Computed values

Boltzmann equation in PET-MAD, on a structure that the potential relaxed and DFT didn't run on AlScSe₃ [#160], temperature: 300 finished: MLIP-BTE ⟨κ_lat⟩ at 300 K = 10.99 W m-1 K-1, lattice thermal conductivity along the most conductive direction at 300 K from the Boltzmann transport equation with a machine-learned potential = 15.70 W m-1 K-1, lattice thermal conductivity along the least conductive direction at 300 K (BTE, machine-learned potential) = 1.58 W m-1 K-1, κL anisotropy (max/min) at 300 K from the phonon BTE with an ML potential = 9.92, mean phonon thermal conductivity κph at 300 K for isotopically pure material (Boltzmann transport, machine-learned force field) = 11.51 W m-1 K-1, MLIP-predicted mean relative line width of the phonon modes at 300 K from the Peierls-Boltzmann equation = 0.90 %
Boltzmann equation in PET-MAD, on a structure that the potential relaxed and DFT didn't run on La₂BaAg₂Te₅ [#14], temperature: 300 finished: MLIP-BTE ⟨κ_lat⟩ at 300 K = 0.68 W m-1 K-1, lattice thermal conductivity along the most conductive direction at 300 K from the Boltzmann transport equation with a machine-learned potential = 0.85 W m-1 K-1, lattice thermal conductivity along the least conductive direction at 300 K (BTE, machine-learned potential) = 0.50 W m-1 K-1, κL anisotropy (max/min) at 300 K from the phonon BTE with an ML potential = 1.71, mean phonon thermal conductivity κph at 300 K for isotopically pure material (Boltzmann transport, machine-learned force field) = 0.68 W m-1 K-1, MLIP-predicted mean relative line width of the phonon modes at 300 K from the Peierls-Boltzmann equation = 3.02 %
Boltzmann equation in PET-MAD, on a structure that the potential relaxed and DFT didn't run on Pt₃Mg₂O₈ [#166], temperature: 300 finished: MLIP-BTE ⟨κ_lat⟩ at 300 K = 18.74 W m-1 K-1, lattice thermal conductivity along the most conductive direction at 300 K from the Boltzmann transport equation with a machine-learned potential = 23.22 W m-1 K-1, lattice thermal conductivity along the least conductive direction at 300 K (BTE, machine-learned potential) = 9.77 W m-1 K-1, κL anisotropy (max/min) at 300 K from the phonon BTE with an ML potential = 2.38, mean phonon thermal conductivity κph at 300 K for isotopically pure material (Boltzmann transport, machine-learned force field) = 18.88 W m-1 K-1, MLIP-predicted mean relative line width of the phonon modes at 300 K from the Peierls-Boltzmann equation = 1.63 %
Boltzmann equation in PET-MAD, on a structure that the potential relaxed and DFT didn't run on Zr₂MgGe₂B₂O₁₂ [#148], temperature: 300 finished: MLIP-BTE ⟨κ_lat⟩ at 300 K = 7.45 W m-1 K-1, lattice thermal conductivity along the most conductive direction at 300 K from the Boltzmann transport equation with a machine-learned potential = 9.30 W m-1 K-1, lattice thermal conductivity along the least conductive direction at 300 K (BTE, machine-learned potential) = 3.75 W m-1 K-1, κL anisotropy (max/min) at 300 K from the phonon BTE with an ML potential = 2.48, mean phonon thermal conductivity κph at 300 K for isotopically pure material (Boltzmann transport, machine-learned force field) = 7.61 W m-1 K-1, MLIP-predicted mean relative line width of the phonon modes at 300 K from the Peierls-Boltzmann equation = 1.27 %
Boltzmann equation in PET-MAD, on a structure that the potential relaxed and DFT didn't run on HfBa₆O₈ [#225], temperature: 300 finished: MLIP-BTE ⟨κ_lat⟩ at 300 K = 1.63 W m-1 K-1, lattice thermal conductivity along the most conductive direction at 300 K from the Boltzmann transport equation with a machine-learned potential = 1.63 W m-1 K-1, lattice thermal conductivity along the least conductive direction at 300 K (BTE, machine-learned potential) = 1.63 W m-1 K-1, κL anisotropy (max/min) at 300 K from the phonon BTE with an ML potential = 1.00, mean phonon thermal conductivity κph at 300 K for isotopically pure material (Boltzmann transport, machine-learned force field) = 1.64 W m-1 K-1, MLIP-predicted mean relative line width of the phonon modes at 300 K from the Peierls-Boltzmann equation = 6.88 %
Boltzmann equation in PET-MAD, on a structure that the potential relaxed and DFT didn't run on LiLa2SbO6 [P21/c], temperature: 300 finished: MLIP-BTE ⟨κ_lat⟩ at 300 K = 2.46 W m-1 K-1, lattice thermal conductivity along the most conductive direction at 300 K from the Boltzmann transport equation with a machine-learned potential = 2.74 W m-1 K-1, lattice thermal conductivity along the least conductive direction at 300 K (BTE, machine-learned potential) = 2.24 W m-1 K-1, κL anisotropy (max/min) at 300 K from the phonon BTE with an ML potential = 1.22, mean phonon thermal conductivity κph at 300 K for isotopically pure material (Boltzmann transport, machine-learned force field) = 2.46 W m-1 K-1, MLIP-predicted mean relative line width of the phonon modes at 300 K from the Peierls-Boltzmann equation = 3.66 %
Boltzmann equation in PET-MAD, on a structure that the potential relaxed and DFT didn't run on Ga₁₁Cd₃Ag₃Te₂₀ [#146], temperature: 300 finished: MLIP-BTE ⟨κ_lat⟩ at 300 K = 0.74 W m-1 K-1, lattice thermal conductivity along the most conductive direction at 300 K from the Boltzmann transport equation with a machine-learned potential = 0.84 W m-1 K-1, lattice thermal conductivity along the least conductive direction at 300 K (BTE, machine-learned potential) = 0.69 W m-1 K-1, κL anisotropy (max/min) at 300 K from the phonon BTE with an ML potential = 1.22, mean phonon thermal conductivity κph at 300 K for isotopically pure material (Boltzmann transport, machine-learned force field) = 0.74 W m-1 K-1, MLIP-predicted mean relative line width of the phonon modes at 300 K from the Peierls-Boltzmann equation = 3.15 %
Boltzmann equation in PET-MAD, on a structure that the potential relaxed and DFT didn't run on Zn2TaN3 [I-4m2], temperature: 300 finished: MLIP-BTE ⟨κ_lat⟩ at 300 K = 6.79 W m-1 K-1, lattice thermal conductivity along the most conductive direction at 300 K from the Boltzmann transport equation with a machine-learned potential = 8.92 W m-1 K-1, lattice thermal conductivity along the least conductive direction at 300 K (BTE, machine-learned potential) = 2.55 W m-1 K-1, κL anisotropy (max/min) at 300 K from the phonon BTE with an ML potential = 3.50, mean phonon thermal conductivity κph at 300 K for isotopically pure material (Boltzmann transport, machine-learned force field) = 6.92 W m-1 K-1, MLIP-predicted mean relative line width of the phonon modes at 300 K from the Peierls-Boltzmann equation = 2.23 %